Simulation summary

Q: What does G0W0 from r2SCAN, plus r2SCAN's shift by spin-orbit coupling give for chalcopyrite CdGeAs$_2$ (on the r2SCAN+rVV10 structure)?
A: The calculated lowest direct bandgap is 0.37 eV.
Experiment gives it a band gap of 0.53 eV (0 K).

Task: estimate the PBE+D3 result for spinel FeCr2S4 (Fd-3m) (remark: D3 may have made this false).
Answer: net spin moment 0.29 Bohr magnetons per atom
In the lab, FeCr2S4 (Fd-3m) shows a saturation moment per atom of 0.227 μB (spinel).